HSE06 gives a neutral gold-site vacancy in AuSrSbSe₃ [#11] (supercell of 24 atoms) a density of states within about 0.4 eV of the Fermi level of 0.075 states/eV per atom.
LDA gives a neutral indium-site vacancy (site 1 of 5) in GaIn₅As₆ [#156] (relative to the pure elements, supercell of 36 atoms) (remark: doubtful: it includes the strain energy of another functional's geometry) a defect formation energy of 3.44 eV.
r2SCAN predicts that tungsten replacing vanadium in tetragonal rutile VO₂ (25% W doping) has a density of states within about 0.4 eV of the Fermi level of 0.360 states/eV per atom, a spin polarisation near the Fermi level of 98.79 %, a net spin moment of the cell of 5 μB and a largest spin moment on one atom of 1.683 μB.
PBEsol predicts that ZnCaSrAs₂ [#36] has a transverse speed of sound in a polycrystal of 2.589 km/s and an elastic Debye temperature of 295.0 K.
r2SCAN+rVV10 predicts that PbThI₂Br₄ [#9] (remark: doubtful) has a mean electron mass of 1.06 m_e.
PBEsol+SOC gives Ga₂Pd₂GdSi [#65] a density of states within about 0.4 eV of the Fermi level of 0.471 states/eV per atom, a largest spin moment on one atom of 6.740 μB, a largest orbital moment on one atom, in size of 0.062 μB and an energy of mixing from GdPd2Ga3 and GdPd2Si3 in the P6/mmm structure of -21.58 meV/atom.
SevenNet-l3i5 (machine-learned potential) gives Al₄Ni₂PtRu (110) [#99] (film thickness 4.2 Å) a surface energy of 1.53 J/m2.
SevenNet-0 (machine-learned potential) predicts that Al₄Fe₅Si [#123] (remark: without LO-TO splitting) has a top optical phonon of 300 cm-1.
HISS gives iridium replacing rhodium (14-fold site) in Ga₄Rh₃ [#166] (1 in every 12 substituted) a density of states within about 0.4 eV of the Fermi level of 0.331 states/eV per atom.
r2SCAN gives a neutral Si vacancy in SrCaZn2Si2 [P-3m1] (24-atom cell) a density of states within about 0.4 eV of the Fermi level of 0.356 states/eV per atom.
PBEsol gives Cu₂CaSi (101̄0) [#194] (film thickness 3.5 Å) a surface energy of 1.51 J/m2.
HSE06 gives Au₂VNb₂ (001) [#139] (film thickness 7.6 Å) (remark: doubtful: it includes the strain energy of another functional's geometry) a surface energy of 1.61 J/m2.